Calculated properties

crystal & space group & case & functional & remark & ¹⁴N HFC principal value Aii (lowest in magnitude) [MHz] & ¹⁴N A-tensor eigenvalue of intermediate magnitude [MHz] & ¹⁴N HFC tensor principal value of greatest magnitude [MHz] & core spin-polarisation contribution to the ¹⁴N Fermi contact term [MHz] \\
\hline
AlN & - & Os-on-Al substitution (OsAl), charge 0, spin 1/2, about Cs symmetry, nucleus: N with 3 Al at 1.86 to 1.88 Å and 1 Os at 2.00 Å, 2.0 Å from the atom with the most spin & HSE06 & - & 0.51 & -0.73 & 9.10 & -1.27 \\
BN & #216 & H–C defect pair (H_i–C_B), charge -1, spin 1/2, about Cs symmetry, nucleus: N with 1 C at 1.44 Å and 3 B at 1.53 to 1.61 Å, 1.44 Å from the atom with the most spin, mean of 2 alike & HSE06 & this charge is never the stable one & 7.22 & 7.47 & 12.7 & -0.67 \\